Computed values

LAK on r2SCAN geometries run on F-43m AlP host with sulfur incorporated at 3.12% of the phosphorus lattice positions (7.6×10²⁰ cm⁻³), periodically repeated neutral dopants, lattice constants fixed at the undoped r2SCAN values, no SOC (remark: the same calculation in HSE06 missed its lab check) finished: calculated ΔEg on doping (host-like band edges) = 0.018 eV
HSE06 ΔSCF on r2SCAN+rVV10 geometries run on clean amorphous Al2O3 surface, surface Al atom (bonded to 5 O; 2.4 Å below the adsorbate-free surface's top heavy atom) beside intact adsorbed MeOH, surface concentration Γ = 0.90 nm⁻² (remark: one small patch, and a learned potential made the glass; its calibration, in a metal, may not carry over; at best metastable, as a reacted form is lower) finished: EB(Al 2p3/2) (adsorbate-free surface E_vac = 0, calibrated to one experimental line) = 80.25 eV
DFT (r2SCAN) run on amorphous InZnO_x (In/Zn = 1/3), O atom (bonded to 1 In and 4 Zn; 3.24 Å from the defect) at an O vacancy with one H 2.4 Å away (charge -1; as H on metal; the missing O was bonded to 1 In and 3 Zn; the metals nearest to the vacant site are In at 1.7 Å, Zn at 1.8 Å, Zn at 2.0 Å, Zn at 2.3 Å and In at 3.3 Å) (remark: such values missed their lab check; a learned potential made the glass; it may ionize in a larger cell; metals trap two of the electrons, and in HSE06 such forms are almost never as stable as charge +1) finished: C_Q(¹⁷O) = 2.43 MHz, electric field gradient asymmetry parameter = 0.21
DFT (r2SCAN) run on zinc-blende ZnS (F-43m), interstitial H finished: minimum H–S interatomic distance in charge state +1 = 1.35 Å